Simulation summary

α-quartz SiO2(0001) with 9.7 F per nm², band of the Si-F stretch of F bonded to Si (the higher in wavenumber of 2 such; one mode per cell), 1.4 nm² cell by r2SCAN+rVV10 (remark: not checked against measurements) → infrared intensity I⊥ (per cell, field perpendicular to the surface plane) 490 km/mol
Si(100)-p(2×2) (clean, buckled dimers), band of the umbrella of CH3 bonded to Si (3 modes per cell) at the reacting site after the step SiMe3(NMe2) → SiMe3* + NMe2*, simulation cell of 1.2 nm² by rev-vdW-DF2 (remark: not checked against measurements; the product may have lower forms) → infrared intensity I⊥ (per cell, field perpendicular to the surface plane) 4.9 km/mol